carbon on oxygen's site with extra hydrogen near the interface of amorphous SiO<sub>2</sub> on amorphous InGaZnO<sub>4</sub>, model 2 (1.7 Å into the amorphous SiO2 from interface 1) was studied in hybrid DFT (HSE06) (remark: one site in one model; the passivant doesn't stay bonded at the defect; includes a wider rearrangement of the stack; an unsure charge correction; not checked against measurements), where its binding energy (positive if bound) relative to a free H atom (Fermi level at the VBM of amorphous InGaZnO4) equals 5.88 eV.
A Zn atom (bonded to 3 O; to 4 O without the defect; 1.54 Å from the defect) at an O vacancy (charge 0; the missing O was bonded to 2 Ga and 1 Zn; nearest metals Zn at 1.5 Å, Ga at 1.6 Å, Ga at 2.3 Å, Ga at 2.5 Å and Ga at 3.4 Å) in a-InGaZnO (In:Ga:Zn = 2:1:1) was studied in LAK on r2SCAN geometries (remark: such values missed their lab check; a learned potential made the glass), where its quadrupole coupling C_Q of ⁶⁷Zn equals -8.2 MHz.
the gas-phase reaction Hf(CH3)2Cp2 + Si(OH)2(OSiH3)2 → Hf(OSi(OH)(OSiH3)2)(CH3)2Cp + CpH (second reactant: a molecular model of a geminal silanol; surface modeled: silica) was studied in PW6B95-D3(BJ)//ωB97X-D3(BJ) (remark: not checked against measurements; part of the path wasn't followed, so the barrier may be higher), where its activation enthalpy at 298 K (from separated reactants, singlet path) equals 58.6 kJ/mol.
the C + Mg system (two neutral atoms in free space) (lowest electronic state found, the interaction energy over the bare nuclei's repulsion) was studied in scalar-relativistic r2SCAN (remark: not checked against measurements), where its screening function (0.07 Å apart) equals 0.635, its screening function (0.1 Å apart) equals 0.540, its screening function (0.125 Å apart) equals 0.474, its screening function (0.15 Å apart) equals 0.419, its screening function (0.2 Å apart) equals 0.338 and its screening function (0.25 Å apart) equals 0.281.
Within HSE06 ΔSCF on r2SCAN+rVV10 geometries, a C atom (bonded to 3 H and C; one of 2 alike) of gaseous diethylamine (HNEt2) (isolated molecule) is found to have a core-level C 1s binding energy (from the vacuum level, calibrated to one measured line) of 290.55 eV and a core-level C 1s binding-energy shift (relative to C bonded to 4 H in gaseous CH4) of -0.29 eV.
Within DD-r2SCAN, the vacancy–hydrogen complex (V<sub>Sc</sub>–H<sub>i</sub>) in cubic scandia (Ia-3) (in its lowest form at each charge) (remark: not checked against measurements) is found to have a transition level above valence band (0/-2) of 1.92 eV, a pressure coefficient of the transition level's height above the valence band (0/-2) of 2 meV/GPa and a pressure coefficient of the transition level's depth below the conduction band (0/-2) of 6 meV/GPa.
A Ga atom (neighbours O at 1.78, 1.85, 1.89, 1.91 and 2.32 Å; nearest metal Ga at 2.92 Å; 4.92 Å from the defect) at an O vacancy (charge +1; the missing O was bonded to 3 Ga; nearest metals Ga at 1.9 Å, Ga at 2.4 Å, Ga at 3.0 Å, Ga at 3.2 Å and Ga at 3.7 Å) in glassy Ga<sub>2</sub>O<sub>3</sub> was studied in HSE06 on r2SCAN geometries (remark: not checked against measurements; a learned potential made the glass; this method's Ga and In couplings were 30 to 70% too small in two measured radicals; the isotropic part lacks core polarization; this form is never the stable one in HSE06), where its isotropic ⁶⁹Ga hyperfine coupling equals 21.8 MHz, its principal ⁶⁹Ga hyperfine value (smallest in size) equals 20.6 MHz, its principal ⁶⁹Ga hyperfine value (middle in size) equals 21.3 MHz and its principal ⁶⁹Ga hyperfine value (largest in size) equals 23.5 MHz.
Within DFT (r2SCAN), wz-GaN:Mg,Nb with 16.7% Mg and 8.33% Nb as percentages of all cation sites (stress-free, one quasi-random Ga36Mg8Nb4N48 cell) (remark: not checked against measurements) is found to have a static permittivity perpendicular to c (at fixed strain) of 10.51 and a static permittivity along c (at fixed strain) of 11.86.
Within PBEsol ΔSCF on r2SCAN+rVV10 geometries, a surface Ru atom (bonded to 9 Ru, and to N and Ta of the adsorbate; 0.2 Å above the adsorbate-free surface's top heavy atom; one of 3 alike) beside the adsorbed product of the step Ta(NMe2)5 → Ta(NMe2)4* + NMe2* on bare Ru(0001) (coverage 0.99 per nm²) (remark: its lab check passed, but had no case like this; the product may have lower forms) is found to have a core-level Ru 3d5/2 binding energy (from the Fermi level, calibrated to one measured line) of 279.84 eV and a core-level Ru 3d5/2 binding-energy shift (relative to the substrate's own line) of -0.15 eV.
An O atom (bonded to 1 In and 2 Ga; 3.34 Å from the defect) at interstitial H (charge -1; as a hydroxyl; nearest metals Ga at 2.3 Å, In at 2.5 Å, In at 2.8 Å, In at 3.1 Å and In at 3.4 Å) in amorphous InGaO_x (In/Ga = 1/1) was studied in HSE06 on r2SCAN geometries (remark: such values missed their lab check; a learned potential made the glass; metals trap two of the electrons, and in HSE06 such forms are almost never as stable as charge +1; includes a lasting rearrangement of the glass), where its quadrupole coupling C_Q of ¹⁷O equals 6.18 MHz.
Within r2SCAN with semicore states, an O atom (bonded to 2 In and 2 Ga at 1.90 to 2.21 Å) in a-InGaZnO<sub>4</sub> (low density, 5.24 g/cc) (defect-free, quenched sample 1) (remark: such values missed their lab check; a learned potential made the glass) is found to have a quadrupole coupling C_Q of ¹⁷O of -2.19 MHz.
hcp Re (P63/mmc) was studied in RPBE + Boltzmann transport (remark: the phonons aren't converged; the lattice has imaginary phonons at 295 K in one or more functionals), where its electron mean free path at 295 K, as ρλ over the phonon-limited resistivity (along a) equals 4.36 nm, its electron mean free path at 295 K, as ρλ over the phonon-limited resistivity (along c) equals 3.96 nm, its current-weighted electron mean free path at 295 K (along a) equals 4.99 nm and its current-weighted electron mean free path at 295 K (along c) equals 5.07 nm.